We ran PET-MAD corrected by r2SCAN+rVV10, by classical dynamics on cubic Na3 Se4 Ta1 [I4̄3m] (element: Na, temperature: 600, vacancies: 2) (remark: from a line fitted to a curved Arrhenius plot) and found that its Na diffusion activation energy Ea (2% of Na sites vacant, MD with a DFT-corrected MLIP) is 0.13 eV.

We ran r2SCAN+rVV10 on the (201) surface of Y2Bi2O [C2/m] and found that its surface energy is 0.75 J m⁻².

When hexagonal As2 In1 O6 [P6₃] is calculated with HSE06 hybrid DFT, the atomic volume is 14.8 Å³ per atom.

We ran r2SCAN meta-GGA on tetragonal Ba3 Br1 Nb9 O14 [P4mm] and found that its atomic volume is 14.5 Å³ per atom.